HgMg$_3$O$_4$ [Pmn2$_1$] was studied in DFT-r2SCAN, where its hydrostatic pressure coefficient of the energy gap equals 17.3 meV/GPa, its calculated dE_g/d ln V equals -2.02 eV, its calculated V(∂E$_g$^dir/∂V) equals -1.65 eV and its bulk modulus equals 117 GPa.

Within r2SCAN+rVV10, Hg$_2$K$_3$PaSe$_6$ [C2/m] is found to have a ⟨q$_{Bader}$⟩(K) of 0.80 e, a ⟨q$_{Bader}$⟩(Hg) of 0.43 e, a ⟨q$_{Bader}$⟩(Pa) of 2.19 e and a ⟨q$_{Bader}$⟩(Se) of -0.91 e.

Within DFT-r2SCAN, Hf$_2$Sc$_3$Si$_4$ [P4$_1$2$_1$2] is found to have a 3d orbital population per Sc atom (occupied states) of 1.9, a scandium 3d band centre (filled states only, Fermi level at zero) of -1.73 eV, a 5d orbital population per Hf atom (occupied states) of 3.3, a hafnium 5d band centre (filled states only, Fermi level at zero) of -2.32 eV, a 3p orbital population per Si atom (occupied states) of 3.1 and a silicon 3p band centre (filled states only, Fermi level at zero) of -2.91 eV.

Ca2Pd6As3 [P-62m] was studied in DFT-r2SCAN, where its cell volume per atom equals 18 A^3/atom.

Ag$_2$Ba$_6$PdPt [P2$_1$/c] was studied in DFT-r2SCAN, where its calculated bandgap equals 0.0 eV.

Within DFT-r2SCAN, Gd5As2O10Br [C2/m, #12] is found to have a 5d orbital population per Gd atom (occupied states) of 1.2, a centroid of the occupied Gd 5d PDOS (E$_{VBM}$ = 0) of -3.08 eV, a 4f orbital population per Gd atom (occupied states) of 7.1, a centroid of the occupied Gd 4f PDOS (E$_{VBM}$ = 0) of -3.06 eV, a 4s orbital population per As atom (occupied states) of 1.3 and a centroid of the occupied As 4s PDOS (E$_{VBM}$ = 0) of -6.96 eV.

Within DFT-r2SCAN, Mg5ZnGa2 [P63/mmc] is found to have a DOS(E$_F$) of 0.27 per eV per atom.

Within DFT-r2SCAN, La$_2$MgPd$_4$Si$_3$ [P$\bar{4}$m2] is found to have a mean atoms-in-molecules (AIM) basin volume for La of 21.4 Å³, a mean atoms-in-molecules (AIM) basin volume for Mg of 6.1 Å³, a mean atoms-in-molecules (AIM) basin volume for Pd of 22.2 Å³ and a mean atoms-in-molecules (AIM) basin volume for Si of 17.1 Å³.

Within DFT-r2SCAN, GeMn$_2$V [Fm$\bar{3}$m] is found to have a single-crystal elastic constant C11 of 122 GPa, a single-crystal elastic constant C12 of 103 GPa and a single-crystal elastic constant C44 of 112 GPa.

Within DFT-r2SCAN, Sr2RhAu3Sn4 [P-4m2] is found to have a nearest-neighbour Au–Sn distance of 2.68 Å, a nearest-neighbour Rh–Sn distance of 2.68 Å and a nearest-neighbour Sr–Au distance of 3.55 Å.

Within DFT-r2SCAN, CaMnPZn [P4/nmm] (remark: metallic, and in good metals electrons carry most of the heat) is found to have a B/G of 2.16, a speed of longitudinal sound waves of 4.50 km s⁻¹, a transverse sound velocity of 2.41 km s⁻¹, an average speed of sound of 2.69 km s⁻¹, a Θ$_D$ of 295 K and a κ$_{min}$ of 0.70 W/m·K.

Within r2SCAN+rVV10, CaILaO$_2$ [P2$_1$/m] is found to have a calculated min. direct gap (incl. SOC) of 4.26 eV.